amorphous HfO2 surface at a coverage of 6.7 OH per nm², C atom (bonded to 3 H and C; one of 2 alike) of intact adsorbed AlMe2(OiPr), coverage 0.84 per nm² / PBEsol ΔSCF on r2SCAN+rVV10 geometries (remark: not checked against measurements; one small patch, and a learned potential made the glass) / C 1s core-level shift (CLS) referenced to the C atom with 3 H and one C as neighbors in an isolated AlMe2(OiPr) molecule: -1.16 eV
α-cristobalite SiO2(101) with 4.9 single silanols per nm², C atom (in C2H5Al; bonded to 2 H and Al) of the adsorbed product of the step O-AlMe2* + H → O-AlMe(CH2)* + H2 (earlier: AlMe3 monomer binds at O-H and loses Me as CH4), coverage 0.61 per nm² / HSE06 ΔSCF on r2SCAN+rVV10 geometries (remark: not checked against measurements; the product may have lower forms; less sure, as electrons probably drifted into a level that the hole pulls down; about the mean of a spin-split line) / C 1s core-electron binding energy shift (ΔCEBE) relative to C attached to 3 H and Al in an isolated Al(CH3)3 molecule: 0.44 eV